r²SCAN+U predicts that Li2CuCo2O6 (C2/m) has a shear modulus of elasticity of 67 GPa and an elastic modulus of 170 GPa.
r²SCAN+rVV10 predicts that CaPbTe2 (Fd-3m) has a net spin moment of 0.00 μB/atom.
r2SCAN meta-GGA predicts that orthorhombic Mg₂CrN₃ (Cmc2₁) (remark: the magnetic order is undecided) has a largest site-resolved magnetic moment of 0.90 μ_B, a spontaneous magnetization of 0.17 T and a magnetic energy difference ΔE = E_other − EFM (lowest-energy other order) of 4 meV per magnetic atom.
r2SCAN meta-GGA predicts that tetragonal BaPd₂As₂ (I4/mmm) has a net spin moment of 0.00 μB/atom.
r2SCAN meta-GGA gives the (20-1) surface of Pb8PdSn7Te16 (Cm) a surface energy σ of 0.21 J/m².
r²SCAN+rVV10 predicts that monoclinic Sc₄Te₄Se (C2/m) has a mean atomic volume of 26.1 Å3/atom.
r2SCAN meta-GGA predicts that rhombohedral Fe₂Co₂Al (R3̄m) has an E_form of -0.28 eV per atom.
r²SCAN+rVV10 gives wurtzite-stannite Li₂CdGeS₄ a net spin moment of 0.00 μB/atom.
r2SCAN meta-GGA gives the (2 1 0) cubic CaPtSi surface (P2₁3) a surface energy σ of 1.26 J/m².
r²SCAN+U predicts that Ca(VO)2(PO4)2 (Fdd2) has a shear modulus of elasticity of 74 GPa and an elastic modulus of 185 GPa.
r2SCAN meta-GGA gives rhombohedral ThB₂C (R3̄m) a mean atomic volume of 12.4 Å3/atom.
r2SCAN meta-GGA predicts that orthorhombic LiSrN (Pnma) has a net spin moment of 0.00 μB/atom.
r²SCAN for the defects, against the other code's G0W0 band edges gives triclinic KMg₄Al₉Si₉O₃₆ (P1) a Fermi-level limit for hole doping measured upward from the one-shot GW valence band top of 3.69 eV and an n-type doping limit below the G0W0 CBM of 2.03 eV.
r2SCAN meta-GGA predicts that orthorhombic ErRhP (Pnma) has an E_form of -1.39 eV per atom.
r2SCAN meta-GGA gives tetragonal Nb₅₄C (P4/mmm) (NSP calculation) a calculated Eg of 0.00 eV.
HSE06 hybrid DFT gives rhombohedral RbLuSe₂ (R3̄m) a calculated smallest direct band-gap energy Eg,dir of 3.61 eV.
r2SCAN meta-GGA gives the (1 0 0) orthorhombic MgCd₂Se₂S surface (Cmc2₁) a valence band maximum below the vacuum level of 6.50 eV.
r2SCAN meta-GGA predicts that SrYScTe4 (P2/m) has a clamped-ion permittivity ε∞ computed with the r2SCAN functional of 7.71.
r2SCAN meta-GGA predicts that tetragonal NbNi₄ (I4/m) has a shear modulus of elasticity of 77 GPa and an elastic modulus of 209 GPa.
evGW0 from r²SCAN predicts that rhombohedral Sn₂SeBr₂ (R3̄m) has an Eg^dir (evGW₀) of 1.59 eV.
r²SCAN+U gives the (011) surface of BiCoO3 (Pnma) an energy of adsorption Ead of H bound to an anion of -1.78 eV.
r²SCAN, against HSE06's band edges predicts that an aluminum interstitial defect (Alᵢ) in triclinic Sr₄Sn₄O₁₁ (P1) has an energy separation between the deepest defect level and the nearest band edge of 0.85 eV.
r2SCAN meta-GGA predicts that triclinic Ta₄Nb₃Mo₂ (P1̄) has a mean atomic volume of 17.4 Å3/atom.
the study of a defect (r²SCAN+rVV10, along one configuration coordinate) predicts that substitutional palladium on the silver site (Pd_Ag) in orthorhombic Ag₃AsSe₄ (Pmn2₁) has a defect electron-phonon coupling strength (Huang-Rhys S) of 5.6 and a room-temperature linewidth of the acceptor emission band of 0.18 eV.
r2SCAN meta-GGA predicts that rhombohedral Ti₂NbMo₂ (R3̄m) (remark: the magnetic order is undecided) has a net spin moment of 0.06 μB/atom.
r2SCAN meta-GGA predicts that Li2FeGaO4 (Pc) has a net spin moment of 0.00 μB/atom.
r2SCAN meta-GGA gives the (2 1 1) tetragonal Ho₂Au₂In surface (P4/mbm) a surface energy σ of 1.14 J/m².
r2SCAN meta-GGA gives TiRh7 (Fm-3m) a B0 of 268 GPa.
r2SCAN meta-GGA predicts that cubic Y₃BCl₃ (I4₁32) has an E_form of -1.78 eV per atom.
HSE06 hybrid DFT predicts that orthorhombic ZnBeO₂ (Pna2₁) has a calculated Eg of 4.80 eV.
r²SCAN+rVV10 gives tetragonal Cu₂BeGeTe₄ (I4̄) a shear modulus of elasticity of 31 GPa and an elastic modulus of 80 GPa.
r2SCAN meta-GGA gives FeAlSn (I4mm) a net spin moment of 0.00 μB/atom.